First-principles data

diamond (C), beryllium–oxygen defect pair (Be_{C}–O_{C}), net magnetization 0 μB (q = 0), 1 μB (q = -1) by HISS (remark: this method missed its lab check) -> (0/1-) CTL above the VBM 2.50 eV, (0/1-) CTL below the CBM 3.52 eV
alpha-quartz SiO₂, carbon–fluorine defect pair (C_{O}–F_{O}), net magnetization 0 μB (q = +1), 1 μB (q = 0) by DD-r2SCAN -> (1+/0) CTL above the VBM 2.93 eV, (1+/0) CTL below the CBM 7.65 eV
rutile TiO2 (P42/mnm), Tc on Ti's site, net spin 2 μB at charge -1 and 3 μB at charge -2 by HISS (remark: depends on the cell's size; this method missed its lab check) -> (1-/2-) CTL above the VBM 3.36 eV, (1-/2-) CTL below the CBM 0.79 eV
hafnon (HfSiO₄), zinc replacing hafnium, net magnetization 1 μB (q = -1), 0 μB (q = -2) by r²SCAN (remark: one charge is never the lowest (negative U); less sure for a partly filled level; this method missed its lab check) -> (1-/2-) CTL above the VBM 0.50 eV, (1-/2-) CTL below the CBM 5.50 eV
zinc-blende InP (F-43m), C on P's site next to C on P's site, in its lowest form at each charge by r²SCAN (remark: the pair may not be bound) -> (2+/2-) CTL above the VBM 0.51 eV, pressure coefficient of the (+2/-2) transition level relative to the valence band maximum -60 meV/GPa, shift per unit pressure of the (+2/-2) trap depth measured from the conduction band edge, E_C − E_T 145 meV/GPa
zinc-blende ZnS, sulfur on the zinc site, charge-state-specific ground-state geometry by HSE (remark: not checked against measurements) -> (0/1-) CTL above the VBM 1.99 eV, pressure coefficient of the (0/-1) transition level relative to the valence band maximum 7 meV/GPa, shift per unit pressure of the (0/-1) trap depth measured from the conduction band edge, E_C − E_T 57 meV/GPa
zircon (ZrSiO₄), carbon replacing zirconium by DD-RSH-CAM -> (2-/3-) CTL above the VBM 6.68 eV, (2-/3-) CTL below the CBM 1.32 eV
PbZrO3 (Pbam), Re on Pb's site, on the 4h site with 8 O neighbours at a mean 2.73 Å by G0W0@r2SCAN + r2SCAN relaxation energies (remark: spin-orbit coupling matters here, and is left out; less sure for a partly filled d or f shell; a charge may not be stable; the host's gap is unsure; not converged with the cell's size; not checked against measurements) -> (2-/3-) CTL above the VBM 3.15 eV
an extra Ni atom in amorphous GeO2, mean over cells' lowest sites by DD-PBE0 on r2SCAN geometries (remark: not checked against measurements; a learned potential made the glass) -> (2+/0) CTL above the VBM 4.73 eV
HfZrO4 (P-1), Ba on Hf's site, an ordered alloy by r2SCAN with HSE06 band edges + a polaron self-interaction correction (remark: a charge may not be stable; the host's gap may be too narrow; the carriers probably lie mostly on the host's atoms) -> (1-/2-) CTL above the VBM 1.64 eV, (1-/2-) CTL below the CBM 3.74 eV
HfO₂ (hafnium oxide) (Pca2₁, orthorhombic), yttrium replacing hafnium by DD-RSH-CAM (remark: this method missed its lab check) -> (1+/1-) CTL above the VBM 1.46 eV
galena (PbS) (Fm3̄m, cubic), nitrogen replacing sulfur by r2SCAN+rVV10 with HSE06 band edges + a hydrogenic model with r2SCAN's band mass (remark: spin-orbit coupling matters here, and is left out; this method missed its lab check) -> (0/1-) CTL above the VBM 0.00 eV, (0/1-) CTL below the CBM 0.80 eV
InAl₃P₄ (indium aluminum phosphide) (P4̄3m, cubic), copper replacing indium, chemically ordered alloy by HSE (remark: less sure for a partly filled d or f shell; a charge may not be stable; the host's gap may be too narrow; this method missed its lab check) -> (1+/0) CTL above the VBM 0.06 eV, (1+/0) CTL below the CBM 2.34 eV
rhombohedral YOF (R-3m), Pd on Y's site by r2SCAN with HSE06 band edges (remark: less sure for a partly filled d or f shell; a charge may not be stable; the host's gap may be too narrow) -> (1+/0) CTL above the VBM 1.66 eV, (1+/0) CTL below the CBM 4.98 eV, (0/1-) CTL above the VBM 1.78 eV, (0/1-) CTL below the CBM 4.86 eV
Si2CN4 (Aea2), W on C's site by DD-RSH-CAM (remark: spin-orbit coupling matters here, and is left out; less sure for a partly filled d or f shell; the carriers may be the host's own; a charge may not be stable) -> (2-/3-) CTL above the VBM 5.87 eV, (2-/3-) CTL below the CBM 1.59 eV, (3-/4-) CTL above the VBM 6.95 eV, (3-/4-) CTL below the CBM 0.50 eV
GaAs (gallium arsenide), gallium–hydrogen defect pair (Ga_{As}–Hᵢ), charge-state-specific ground-state geometry by HSE -> (0/1-) CTL above the VBM 0.45 eV, pressure coefficient of the (0/-1) transition level relative to the valence band maximum -2 meV/GPa, shift per unit pressure of the (0/-1) trap depth measured from the conduction band edge, E_C − E_T 120 meV/GPa